Q: What does r²SCAN molecular dynamics give for the recoil ejection of F from the surface of F-modified Ge(100) (7.8 F atoms/nm² added to the clean p(2×2) buckled-dimer surface) (kick along the outward normal to the F atom, which has 1 F-Ge bond to the surface and is outermost, 1.28 nm² cell at 0 K) (remark: not checked against measurements)?
A: The outward kinetic energy left to the F once it has escaped (estimated after a recoil of 5.425 eV) is 0.10 eV and the outward kinetic energy left to the F once it has escaped (estimated after a recoil of 7.254 eV) is 2.10 eV.